Simulation summary

[Ta(NCS)(OH)$_4$(H$_2$O)] in aqueous solution, distorted octahedral, singlet, ligand bound by 1 N; ligand, in any protonation state: thiocyanate
functional: ωB97M-V/SMD//B3LYP-D4 with no outer waters
Ta partial atomic charge (IAO): 1.96 e
IAO fragment charge of the NCS ligand: -0.65 e
IAO charge per coordinated OH group (avg.): -0.37 e
q$_{IAO}$(H2O ligand): 0.19 e
IAO partial charge of the most positively charged hydrogen atom: 0.443 e